formula, space group, functional, remark, result
LiAlSi3O8, P-1, r2SCAN, -, bulk elastic modulus 72 GPa
In2CrS4, Imma, r2SCAN, the magnetic order is undecided, largest site-resolved magnetic moment 3.32 μ_B; magnetization 0.00 T; absolute DOS spin polarization at E_F 0.00 %; ferromagnetic stabilization energy relative to the lowest competing magnetic order -3 meV per magnetic atom